r²SCAN gives HfPd5Sb (P4/mmm) an avg. Bader vol. (Hf) of 12.4 Å3, an avg. Bader vol. (Pd) of 17.8 Å3 and an avg. Bader vol. (Sb) of 20.4 Å3.
r²SCAN predicts that Ba2Ir3PdSb4 (P-4m2) has a reflectance at a wavelength of 450 nm of 36 %, a reflectance at a wavelength of 550 nm of 40 %, a reflectance at a wavelength of 633 nm of 45 % and a reflectance at a wavelength of 650 nm of 48 %.
r2SCAN+U gives DyNi(SO4)(OH)3 (Pnma) an elastic stiffness constant C44 of 34.1 GPa, an elastic stiffness constant C55 of 46.2 GPa and an elastic stiffness constant C66 of 49.2 GPa.
r²SCAN gives Ba2AuZnSn2 (P-6m2) a distance between the nearest gold and tin atoms of 2.71 Å, a distance between the nearest zinc and tin atoms of 2.71 Å and a distance between the nearest barium and tin atoms of 3.67 Å.
r²SCAN predicts that MgIrPtZn (F-43m) has a shear modulus of elasticity of 82.8 GPa, an elastic modulus (E) of 216 GPa, a Poisson's ratio of 0.30, a crystallographic density D_x of 13.9 g/cm3, a bulk modulus of elasticity of 182 GPa and a universal elastic anisotropy (A_U) of 0.78.
r2SCAN+rVV10 predicts that C2H4AgN5O5 (Cc) has an elastic stiffness constant C46 of 0.9 GPa.
r2SCAN+U gives Y4Ni3MnO12 (P-1) an effective mass of electrons at an angle of 19° to the crystallographic b axis of 0.38 m0, a m_n* at 27° to the bc-plane normal of 3.2 m0 and a conduction-band effective mass at 19° from the c axis of 8.4 m0.
r2SCAN+rVV10 predicts that Sr3La3ScSe8 (R-3m) has an interband part of Im ε(ω) at a photon energy of 3 eV of 0.59 and an interband part of Im ε(ω) at a photon energy of 5 eV of 6.5.
r²SCAN predicts that CaScIr (P4/nmm) has a colour parameter L* of 69, a colour parameter a* of 19, a CIELAB b* (+ yellow, − blue) of 1 and a C* of 19.
r²SCAN predicts that K2PO3F (Pnma) has an avg. Bader vol. (K) of 19.5 Å3, an avg. Bader vol. (P) of 3.0 Å3, an avg. Bader vol. (O) of 18.4 Å3 and an avg. Bader vol. (F) of 15.8 Å3.
r2SCAN+U gives Bi17W3O33 (P1) a total spin magnetic moment with spin-orbit coupling of 0.96 μB per formula unit.
r²SCAN predicts that LaNiSb (F-43m) has a formation energy from the elements of -0.94 eV/atom.
r²SCAN predicts that Fe5Ga3Ge2 (Cmcm) (remark: metallic, and in good metals electrons carry most of the heat) has a B/G of 1.79, a longitudinal elastic wave velocity (v_l) of 5.31 km s⁻¹, a transverse acoustic velocity of 3.00 km s⁻¹, a mean sound speed of 3.34 km s⁻¹, a Debye temperature (Θ_D) of 415 K and a lower limit of lattice thermal conductivity of 1.1 W/(m K).
r²SCAN predicts that La2IrAgZn4 (Amm2) has an optical dielectric constant (real part, 633 nm) of -3.7 and an imaginary permittivity ε″ at 633 nm of 19.
r²SCAN predicts that Sc3Co2Ru (P4/mmm) has an interband part of Im ε(ω) at a photon energy of 0.5 eV of 24, an interband part of Im ε(ω) at a photon energy of 0.75 eV of 38, an interband part of Im ε(ω) at a photon energy of 1 eV of 40, an interband part of Im ε(ω) at a photon energy of 1.25 eV of 29, an interband part of Im ε(ω) at a photon energy of 1.5 eV of 19 and an interband part of Im ε(ω) at a photon energy of 2 eV of 15.
r2SCAN+U gives MnSn2F11 (C2) a distance between the nearest manganese and fluorine atoms of 1.82 Å and a distance between the nearest tin and fluorine atoms of 1.89 Å.